When the (010) facet of wolframite NbInO4 (slab thickness = 5.8 Å) is calculated with r2SCAN+SOC, the ionization potential is 7.5 eV.

When the (11-20) surface of Na3SmBr6 (R-3) (3.7 Å film) is calculated with PBEsol+SOC, the largest spin moment on one atom is 5.099 μB and the largest orbital moment on one atom, in size is 2.082 μB.

When ZrSeTe (P63mc) is calculated with rVV10, the computed band gap is 0.0 eV.

When Si_Ga (site 4 of 5) in Ga5In3Se6S2 (Pm) (on 1 of 10 sublattice sites) is calculated with rVV10 (remark: doubtful), the substitution energy is 1.5 eV.

We ran DFT-r2SCAN on S_O in IrRb2O2F4 (C2/m) (on 1 of 8 sublattice sites) and found that its substitution energy is 2.0 eV.

We ran r2SCAN+D3(BJ) on Sc4Sr3O9 (R3) and found that its computed widest gap near the Fermi level is 4.120 eV and its computed gap between filled and empty levels is 4.120 eV.

We ran MS1 on the (010) surface of Ba2ThAg2Se5 (C2/m) (4.3 Å film) (remark: doubtful: it includes the strain energy of another functional's geometry) and found that its surface energy is 0.4 J/m2.

We ran r2SCAN+SOC on the (0001) facet of CuPd3 (P6_3/mmc) (slab thickness = 4.4 Å) and found that its surface energy is 1.5 J/m2.